Computed values

When TiWO5(100) (space group Pmn2_1, no. 31) (7.6 Å film) is calculated with vdW-DF-C09, the electron affinity is 4.70 eV. When an atomically thin sheet of antimony(III) sulfide (Sb2S3) (space group P-3m1, no. 164) (1 layer) is calculated with rev-vdW-DF2, the electron affinity is 5.28 eV. We ran r2SCAN on a sheet of Sb2Se3 and found that its electron affinity is 4.41 eV. We ran r²SCAN+rVV10 on marcasite-type iron diselenide(010) (space group Pnnm, no. 58) (17.4 Å film) (remark: doubtful) and found that its electron affinity is 4.90 eV. When zinc blende magnesium selenide(110) (8.4 Å film) is calculated with HSE06@PBE, the electron affinity is 3.15 eV. We ran r2SCAN on TaNbO5(010) (space group P2_1/m, no. 11) (7.7 Å film) and found that its electron affinity is 3.96 eV. We ran PBE on SrCd2P2(0001) (space group P-3m1, no. 164) (22.0 Å film) and found that its electron affinity is 3.49 eV. When ordered Cd0.5Zn0.5O(010) (space group Cm, no. 8) (8.5 Å film) is calculated with LDA, the electron affinity is 5.25 eV. We ran PBEsol on a (001)-cut slab of strontium dihydride (SrH2) (about 14 Å thick) and found that its electron affinity is 1.32 eV. When the (010) surface of Ga3AlAs4 (space group Cm) (4.1 Å film) is calculated with PBE, the electron affinity is 3.67 eV. When a sheet of WMoSe4 (space group Cc) (1 layer) is calculated with PBE+D3(BJ), the electron affinity is 3.58 eV. We ran PBEsol on an atomically thin sheet of ordered GaS0.5Se0.5 (remark: doubtful) and found that its electron affinity is 3.87 eV. We ran HSE06@PBE on 2H-Si0.5Ge0.5(10-10) (16.9 Å film, hydrogen-capped) and found that its electron affinity is 3.34 eV. We ran PBE on the (100) surface of InGa2P2As (space group Imm2) (8.1 Å film) and found that its electron affinity is 3.87 eV. When ordered AlP0.4As0.6(100) (space group Imm2, no. 44) (5.9 Å film) is calculated with HSE06@PBE, the electron affinity is 4.95 eV. We ran r²SCAN+D4 on a sheet of In3GaTe2Se2 (space group Cm) (2 layers) (remark: doubtful) and found that its electron affinity is 4.39 eV. We ran PBEsol on the (100) surface of GeSiO4 (space group Pmn21) (4.2 Å film) and found that its electron affinity is 6.92 eV. When Al2AsBi(11-20) (space group P3m1, no. 156) (10.7 Å film) is calculated with LAK, the electron affinity is 3.56 eV. We ran HSE06@PBE on the (110) surface of Li2ClBr (space group P4/mmm) (5.3 Å film) and found that its electron affinity is 1.43 eV. When the (100) surface of rutile GeO2 (space group P42/mnm) (6.6 Å film) is calculated with HSE06@PBE, the electron affinity is 5.88 eV. We ran PBE on the (010) surface of BaSe2 (space group C2/c) (7.2 Å film) and found that its electron affinity is 2.73 eV. When LaTaN2O(110) (space group Fmmm, no. 69) (8.4 Å film) is calculated with PBEsol, the electron affinity is 3.61 eV. We ran r²SCAN+rVV10 on an atomically thin sheet of zirconium triselenide (ZrSe3) (space group P2_1/m, no. 11) (2 layers) and found that its electron affinity is 4.95 eV. When the (11-20) face of silver indium ditelluride (AgInTe2) (space group R3m, no. 160) (9.3 Å film) is calculated with LDA, the electron affinity is 4.70 eV.